Computed values

## a-As$_{2}$Se$_{3}$, reaction As-Se + HF → As-F + H-Se of one molecule with one As-Se bond, one bond chosen as representative, 2.4 Å long, coordination 3 Se at the attacked As and 2 As at the leaving Se, angle at that Se 106°
r2SCAN+rVV10 results
remark: not checked against measurements; a learned potential made the glass
energy of the unreacted molecule adjacent to the bond vs. the isolated molecule and guest-free glass: -0.34 eV

## amorphous SiO2 with one OH group to six Si (modelled as Si36O75H6), reaction Si-OH + H2S → Si-SH + H2O of one molecule with one Si-OH bond, at one 1.61 Å bond picked for a low transition state, with the attacked Si bonded to 4 O, and the leaving O to 1 H and 1 Si at an angle of 125° to the bond
r2SCAN+rVV10 results
remark: not checked against measurements; the glass is a bond-switching model
energy of the unreacted molecule adjacent to the bond vs. the isolated molecule and guest-free glass: -0.42 eV

## a-GeS$_{2}$, reaction Ge-S + H2S → Ge-SH + H-S of one molecule with one Ge-S bond, one bond chosen as representative, 2.26 Å long, coordination 4 S at the attacked Ge and 2 Ge at the leaving S, angle at that S 82°
r2SCAN on r2SCAN+rVV10 geometries results
remark: not checked against measurements; a learned potential made the glass
energy of the unreacted molecule adjacent to the bond vs. the isolated molecule and guest-free glass: 1.07 eV

## organosilicate glass (SiCOH) with CH3/Si = 1 (Si$_{22}$C$_{22}$O$_{33}$H$_{66}$ model), reaction Si-CH3 + H2S → Si-SH + CH4 of one molecule with one Si-CH3 bond, attack at the Si of one SiO3C1 unit, 1.85 Å bond taken as typical, leaving C attached to 3 H and 1 Si at 110°, 111° and 112° to this bond
r2SCAN on r2SCAN+rVV10 geometries results
remark: not checked against measurements; the glass is a bond-switching model
energy of the unreacted molecule adjacent to the bond vs. the isolated molecule and guest-free glass: -0.14 eV